Task: estimate the optB88-vdW//r²SCAN+rVV10 result for the reaction [C4H7O]* + Mo(cht)(CO)3 → [C4H7O]Mo(cht)(CO)2* + CO (Mo(cht)(CO)3 = tricarbonyl(cycloheptatriene)molybdenum) at a full inhibitor layer of butanal (bound by butanal → C4H7O* + ½ H2; 4.0 per nm²), less one molecule per cell, on bare W(110) (1.48 nm² cell) (remark: not checked against measurements; a spectator ligand has slipped on or left its metal).
Answer: reaction energy (from the separated reactants to the adsorbed products) -1.12 eV

Q: What does r²SCAN+rVV10 give for the reaction C8H20NSi* → CH2* + C7H18NSi* at a full inhibitor layer of butyl(dimethylamino)dimethylsilane (bound by SiMe2(nBu)(NMe2) → SiC8H20N* + ½ H2; 1.3 per nm²) on clean Cu(111) surface (simulation cell cross-section 1.48 nm²) (remark: this method missed its lab check on layers' densities and losses; other bonds change too; the products may lie far above their lowest places)?
A: The reaction energy (to the adsorbed products) is 1.16 eV.

Q: What does transition-state theory on ωB97M-V//r²SCAN+rVV10 give for the reaction [C3H3N2]H* + HfCl4 → [C3H3N2]HfCl3* + HCl at a full inhibitor layer of imidazole (bound by imidazole + OH* → C3H3N2* + H2O; 3.3 per nm²) on a-HfO2 with an OH site density of 6.7 sites/nm² (1.19 nm² periodic slab, gas held at 10 Pa) (remark: not checked against measurements; an unconfirmed saddle; one patch of a glass that a learned potential made; with estimated vibrations)?
A: The log10 of the rate constant of the reaction from the adsorbed state in s⁻¹ (250 °C) is -9.2.

Q: What does optB88-vdW//r²SCAN+rVV10 give for HfCl4 adsorbed on a full inhibitor layer of trimethoxy(propyl)silane (bound by Si(nPr)(OMe)3 → SiC5H13O2* + CH3O*; 1.7 per nm²), less one molecule per cell, on clean TiN(100) surface (simulation cell cross-section 1.78 nm²) (remark: not checked against measurements; its electronic state is in doubt)?
A: The molecular adsorption energy (negative if bound) is -3.39 eV.

Q: What does rev-vdW-DF2//r²SCAN+rVV10 give for the reaction C8H11O2Si* + H2O → C8H12O3Si + H* at a full inhibitor layer of trimethoxy(phenyl)silane (bound by SiPh(OMe)3 + H* → SiC8H11O2* + CH4O; 2.1 per nm²) on amorphous SiO2 with 4.1 OH per nm² (1.45 nm² cell) (remark: r2SCAN+rVV10 missed its lab check on layers' densities and losses; one patch of a glass that a learned potential made; the slab has a lower form)?
A: The reaction energy (from the separated reactants to the adsorbed products) is -0.10 eV, the reaction energy (from the separated reactants to the separated products) is 0.72 eV and the desorption energy of the gaseous product is 0.82 eV.

Q: What does transition-state theory on optB88-vdW//r²SCAN+rVV10 give for bis(ethylcyclopentadienyl)ruthenium adsorbed on a full inhibitor layer of benzoic acid (bound by PhCOOH → C7H5O2* + ½ H2; 1.9 per nm²), less one molecule per cell, on bare Ru(0001) (1.57 nm² cell, gas at 10 Pa) (remark: not checked against measurements; the inhibitors move aside, over an unknown barrier; with estimated vibrations)?
A: The log10 of the equilibrium fractional coverage by the intact molecule, ignoring reactions (250 °C) is 0.0.